Calculated properties

Task: estimate the PBEsol+DMFT result for trigonal Cu5 Ni1 (P3̄m1).
Answer: calculated band gap 0.00 eV

Q: What does GGA-PBEsol give for MnFe2Pt2Pd5 (P4/mmm)?
A: The E_form is -0.07 eV per atom.

Q: What does GGA-PBEsol give for trigonal C1 Hf4 O1 Si2 (P3̄m1)?
A: The DOS within ~0.2 eV of EF is 0.340 states/eV per atom, the Hill-averaged shear modulus GH is 79.10 GPa, the Young's modulus E in the Hill approximation is 206.1 GPa, the elastic modulus C11 is 246.6 GPa, the elastic modulus C12 is 104.7 GPa and the elastic modulus C13 is 155.2 GPa.

Q: What does GGA-PBEsol give for tetragonal In1 Mg4 Ni3 (P4/mmm)?
A: The E_form is -0.08 eV per atom.

Q: What does MS0 give for orthorhombic Br1 Cr2 I1 Te2 (Pmm2) (ferromagnetic) (remark: doubtful: it includes the strain energy of another functional's geometry)?
A: The E_form is -0.61 eV per atom.

Task: estimate the r²SCAN result for tetragonal In1 Pu2 Rh2 (P4/mbm) (under uniaxial strain of +2.4% in the [100] direction).
Answer: net magnetic moment μ 1.96 μB per atom

Q: What does MACE-MPA-0 (machine-learned potential) give for tetragonal Co1 Ru3 Ti3 W1 (P4mm)?
A: The E_form is -0.45 eV per atom.

Q: What does DFT-LDA give for Sc4ZrFe5 (P4/mmm) (remark: without LO-TO splitting)?
A: The highest Γ-point phonon frequency is 284 1/cm.